InGaZnO₄ quenched into the amorphous state at 3 K ps⁻¹, O atom (bonded to 3 In and 1 Ga; to 3 In without the defect; 3.46 Å from the defect) at an O vacancy (charge 0; the missing O was bonded to 1 In, 1 Ga and 2 Zn; nearest metals In at 1.5 Å, Ga at 1.8 Å, Zn at 2.2 Å, Zn at 2.7 Å and Ga at 3.5 Å) by r2SCAN meta-GGA (remark: not checked against measurements; a learned potential made the glass; includes a lasting rearrangement of the glass; with the core hole its sign may differ) -> initial-state ΔBE(O 1s) vs. the O mean in the defect-free film -0.26 eV, ΔEB(O 1s, initial state) with respect to the same site in the defect-free cell 0.30 eV